a-SiO2/a-InGaZnO4 stack, Ga atom (bonded to 4 O at 1.81 to 1.97 Å; 2.7 Å from the defect's centre; 3.0 Å into the amorphous InGaZnO4 from the interface) at an O vacancy with added Cl (charge +1; 2.5 Å into the amorphous InGaZnO4 from the interface) in a stack
functional: HSE06
remark: one small model of the interface; includes a wider rearrangement of the stack
gallium partial atomic charge (IAO scheme, ground state): 1.03 e